We ran r2SCAN+D3(BJ) on PtNa<sub>2</sub>I<sub>6</sub> (space group R-3) (under uniaxial strain of +1.5% in the [11-20] direction) and found that its lowest optical phonon at the zone centre (negative if imaginary) is 33.88 cm⁻¹.

We ran MACE-MPA-0 (machine-learned potential) on TaTiBa<sub>2</sub>O<sub>6</sub> (space group P4/mmm) and found that its formation energy is -3.2 eV per atom.

We ran GGA-PBEsol on Cu<sub>3</sub>MnAu<sub>8</sub> (space group C2/m) (remark: doubtful: the cell and its end members may not have kept one structure) and found that its energy of mixing from Au2Cu and Au2Mn in the I4/mmm structure is 16.22 meV/atom.

We ran DFT-LDA on MoWTiTa (space group P4mm) and found that its formation energy is -0.1 eV per atom.

We ran MACE-MPA-0 (machine-learned potential) on GaMn<sub>2</sub>Re (space group Fm-3m) and found that its longitudinal speed of sound in a polycrystal is 5.091 km/s, its transverse speed of sound in a polycrystal is 2.369 km/s and its elastic Debye temperature is 336.9 K.

When Al<sub>2</sub>NP (space group R3m) (biaxial ε<sub>∥</sub> = -4.5%, (0001) plane) is calculated with PET-OMat-S (machine-learned potential), the energy relative to the unstrained cell is 42.10 meV/atom and the mean in-plane stress, positive in tension is -10.69 GPa.

We ran MS-B86bl on FeCaO<sub>2</sub> (space group C2/m) and found that its computed band gap is 0.0 eV.

When SnCdN<sub>2</sub> (space group I-42d) is calculated with LAK (remark: doubtful: the gap is so narrow that the bands may be crossed or inverted), the computed smallest direct gap is 0.133 eV.

We ran PET-OMAD-S (machine-learned potential) on PdPt<sub>3</sub> (space group I4/mmm) (biaxial ε<sub>∥</sub> = +3%, (001) plane) and found that its energy relative to the unstrained cell is 11.73 meV/atom and its mean in-plane stress, positive in tension is 4.097 GPa.

We ran r²SCAN on Hg<sub>3</sub>Cd<sub>3</sub>S<sub>4</sub>Te<sub>2</sub> (space group P3m1) and found that its formation energy is -0.4 eV per atom.

When Pb<sub>2</sub>CaBrCl<sub>5</sub> (space group Cm) is calculated with DFT-LDA (remark: doubtful: it includes the strain energy of another functional's geometry), the formation energy is -1.7 eV per atom.

When AgCuAu2 (space group Pmm2) is calculated with GGA-PBEsol, the Poisson's ratio (Hill average) is 0.394, the longitudinal speed of sound in a polycrystal is 3.679 km/s, the transverse speed of sound in a polycrystal is 1.540 km/s and the elastic Debye temperature is 207.4 K.